Computed values

[SG4] K2Cs2OAt2 in I4/mmm, #139: bulk modulus = 9 GPa
[DFT-PBEsol] Al2In3Sb2As3 in R3m, #160, under uniaxial strain of -2% in the [1-100] direction: total energy per atom referenced to zero strain = 2.034 meV atom⁻¹, axial stress under uniaxial loading (tensile positive) = -1.284 GPa
[PET-OMAD-S (machine-learned potential)] InGa4Sb5 (indium gallium antimonide) in I-4, #82: mean atomic volume = 29.7 A^3/atom
[r2SCAN+rVV10] TiNi2Al3 intermetallic in P4/mmm, #123, in the unit cell of CoNi2Al3: N(E) within ~0.2 eV of EF = 0.423 states/eV per atom